At the r2SCAN+rVV10 level, a rearranged form of amorphous SiO2 with free OH, after adsorbing 5.5 HF per nm² (1.45 nm² cell) (remark: a rebuilt layer, which a real surface needn't reach; from a provisional projection; one patch of a glass that a learned potential made) shows a mean ICOHP per F–Si bond, added F with 1 Si neighbours of -8.96 eV and an avg. F-Si bond order from ICOBI, added F on 1 Si of 0.66.

According to r2SCAN+rVV10, Si(111), with one H on each top Si atom, after replacing 5.2 H per nm² by F (1.15 nm² cell) (remark: from a provisional projection) has a mean ICOHP per F–Si bond, added F with 1 Si neighbours of -8.03 eV and an avg. F-Si bond order from ICOBI, added F on 1 Si of 0.66.